| Formula | Case | Method | Remark | Energy of molecular adsorption, with negative values meaning bound [eV] |
|---|---|---|---|---|
| amorphous SiO2 with 4.1 OH per nm² | (cyclopentadienyl)tris(dimethylamido)hafnium adsorbed on a full inhibitor layer of benzotriazole (bound by benzotriazole + OH* → C6H4N3* + H2O; 2.1 per nm²), 1.45 nm² cell | rev-vdW-DF2//r2SCAN+rVV10 | not checked against measurements; one patch of a glass that a learned potential made; the slab has a lower form | -0.91 |